1. Al4RhLaSi2 [P4/mmm, No. 123]: DFT-LDA density of states within about 0.2 eV of the Fermi level 0.300 states/eV per atom
2. B19 RhMo [Pmma, No. 51], +4.5% shear strain between [100] and [001]: HSE06 hybrid DFT density of states within about 0.2 eV of the Fermi level 0.560 states/eV per atom, mean Fermi velocity 6.329 10⁵ m/s, energy relative to the unstrained cell 3.679 meV/atom, shear stress 4.489 GPa